First-principles data

adsorbate-free (111) surface of CoSi2 with Si/Co/Si as its top three atomic layers, I atom (bonded to Ti, and to Co and Si of the surface; one of 2 alike) of intact adsorbed TiI4, coverage 0.91 × 10¹⁴ cm⁻² | RPBE ΔSCF on r²SCAN+rVV10 geometries (remark: not checked against measurements; partly dissociated, with a bond stretched by over 18%; at best metastable, as a reacted form is lower) | core-level I 3d5/2 binding-energy shift (relative to I bonded to Ti in gaseous titanium tetraiodide, after adding the adsorbate-free surface's work function): -1.25 eV
clean monoclinic ZrO2(-111) surface, I atom (bonded to Si, and to Zr of the surface) of intact adsorbed SiH2I2, coverage 0.75 × 10¹⁴ cm⁻² | HSE06 ΔSCF on r²SCAN+rVV10 geometries (remark: not checked against measurements; partly dissociated, with a bond stretched by over 18%; at best metastable, as a reacted form is lower) | ΔBE(I 3d5/2) vs. I bonded to Si in SiH2I2(g): -1.56 eV
bare Ru(0001), I atom (bonded to Ti, and to Ru of the surface; one of 2 alike) of intact adsorbed TiI4, coverage 0.99 per nm² | r²SCAN ΔSCF on r²SCAN+rVV10 geometries (remark: not checked against measurements; partly dissociated, with a bond stretched by over 18%; at best metastable, as a reacted form is lower) | core-level I 3d5/2 binding-energy shift (relative to I bonded to Ti in gaseous titanium tetraiodide, after adding the adsorbate-free surface's work function): -1.48 eV | initial-state part of the I 3d5/2 shift (relative to I bonded to Ti in gaseous titanium tetraiodide, after adding the adsorbate-free surface's work function): 0.63 eV | final-state (screening) part of the I 3d5/2 shift (relative to I bonded to Ti in gaseous titanium tetraiodide, after adding the adsorbate-free surface's work function): -2.11 eV
bare Pt(111), I atom (bonded to 3 Pt of the surface; one of 2 alike) of reacted SiH2I2 (split into SiH (on Pt), H (on Pt) and 2 × I (on Pt)), coverage 0.94 per nm² | r²SCAN ΔSCF on r²SCAN+rVV10 geometries (remark: not checked against measurements; other products may be lower) | I 3d5/2 BE shift (after adding the work function of the surface without adsorbates, reference: I attached to Si in SiH2I2 vapor): -1.29 eV | I 3d5/2 BE shift, initial-state part (adsorbate-free surface WF added, reference: I bonded to Si in gas-phase SiH2I2): 2.06 eV | I 3d5/2 BE shift due to final-state effects, referenced to I bound to Si in SiH2I2 vapor (WF of the adsorbate-free surface added to the BE): -3.35 eV
clean NiSi(010) (Pnma setting, b the shortest axis), I atom (bonded to Si, and to 2 Ni of the surface) of intact adsorbed SiI4, coverage 0.89 × 10¹⁴ cm⁻² | PBEsol ΔSCF on r²SCAN+rVV10 geometries (remark: not checked against measurements; the thin slab distorts; the surface is metastable, as it has a lower form; partly dissociated, with a bond stretched by over 18%; at best metastable, as a reacted form is lower) | I 3d5/2 BE shift (after adding the work function of the surface without adsorbates, reference: I attached to Si in SiI4 vapor): -2.26 eV
clean c-TaN(100) with a distorted structure, I atom (bonded to Ta of the surface; one of 2 alike) of reacted SiI4 (split into I2Si (on Ta) and 2 × I (on Ta)), coverage 0.65 × 10¹⁴ cm⁻² | r²SCAN ΔSCF on r²SCAN+rVV10 geometries (remark: not checked against measurements; the thin slab distorts; the surface is metastable, as it has a lower form; the slab is probably too thin, so it may be 0.4 eV off; other products may be lower) | I 3d5/2 BE shift (after adding the work function of the surface without adsorbates, reference: I attached to Si in SiI4 vapor): -3.95 eV | I 3d5/2 BE shift, initial-state part (adsorbate-free surface WF added, reference: I bonded to Si in gas-phase SiI4): -1.92 eV | I 3d5/2 BE shift due to final-state effects, referenced to I bound to Si in SiI4 vapor (WF of the adsorbate-free surface added to the BE): -2.03 eV
clean monoclinic HfO2(-111) surface, I atom (bonded to Hf) of intact adsorbed HfI4, coverage 0.76 × 10¹⁴ cm⁻² | HSE06 ΔSCF on r²SCAN+rVV10 geometries (remark: not checked against measurements) | ΔBE(I 3d5/2) vs. I bonded to Hf in HfI4(g): -2.21 eV